HfTi5C5 (C2/m)
functional: r²SCAN
bulk elastic modulus: 220 GPa

Ca₃Rh₂Ge₄ (calcium rhodium germanide) (C2/m, monoclinic)
functional: r²SCAN
bulk elastic modulus: 73 GPa

SrRu2Sb2 (I4/mmm)
functional: r²SCAN
bulk elastic modulus: 87 GPa

La₄SiSbSe₂ (P2/m, monoclinic)
functional: r2SCAN+rVV10
bulk elastic modulus: 64 GPa

ordered Fe₃Ge₀.₅Si₀.₅ (P4/mmm, tetragonal)
functional: r²SCAN
bulk elastic modulus: 170 GPa

Ba2Mg6Au3 (P-62m)
functional: r²SCAN
bulk elastic modulus: 40 GPa

RhZr3S6 (R-3)
functional: r²SCAN
bulk elastic modulus: 74 GPa

Nd₃FeGaS₇ (neodymium iron gallium sulfide) (P6₃, hexagonal)
functional: r²SCAN
bulk elastic modulus: 63 GPa